Computed values

When AsBr2Ca2Rb [P-3m1] is calculated with r²SCAN+rVV10, the bulk modulus B0 is 30 GPa. We ran revTPSS on CrIr [P-6m2] and found that its cell volume per atom is 12.8 Å3/atom.